Simulation summary

crystal, symmetry, theory, result, measured
Tl2HgTe2, P21/c, r2SCAN+rVV10, crystal density 8.11 g cm⁻³; energy relative to the most stable decomposition products 65 meV atom⁻¹; crystal binding energy relative to isolated atoms 2.30 eV per atom, -
tetragonal barium rhodium lead antimonide BaRh2PbSb, I4mm, r²SCAN, crystal density 8.74 g cm⁻³; crystal binding energy relative to isolated atoms 4.26 eV per atom; DOS at E_F 0.51 per eV per atom, -
rhombohedral molybdenum(III) fluoride (MoF3), R32, r2SCAN+U, crystal density 4.33 g cm⁻³; energy relative to the most stable decomposition products 107 meV atom⁻¹, "MoF3 (VF3 type, rhombohedral, R-3c): density 4.64 g/cm³ (powder, directly observed density, not X-ray)"
cubic titanium iridium silicide Ti2IrSi, Fm-3m, r²SCAN, crystal density 8.76 g cm⁻³; energy relative to the most stable decomposition products 396 meV atom⁻¹; crystal binding energy relative to isolated atoms 5.82 eV per atom; DOS at E_F 1.16 per eV per atom, -